DFT results

crystal & space group & method & remark & mixing energy relative to MgO and MgSe in the Fm-3m structure [meV per atom] \\
\hline
Mg4O3Se & Pm-3m, No. 221 & PET-OMAD-S (machine-learned potential) & doubtful: the cell and its end members may not have kept one structure & 508.7 \\